DFT results

[r2SCAN+rVV10] bilayer of SnSSe (S-Sn-Se from the bottom) sliding from AbC AcB to AbC BaC stacking, sites lettered from the bottom, anions in capitals (remark: not checked against measurements): magnitude of the electrostatic potential step across a lone SnSSe layer on this lattice = 0.301 V, change in the vacuum-to-vacuum electric potential difference, top minus bottom = -31.5 mV, switchable out-of-plane polarization P_2D (half the absolute change in dipole per area) = 0.139 pC/m, E_b in AbC BaC stacking = 16.00 meV Å⁻², sliding energy barrier from AbC BaC stacking = 20.33 meV per unit cell, sliding barrier per unit area out of AbC BaC stacking = 1.682 meV Å⁻²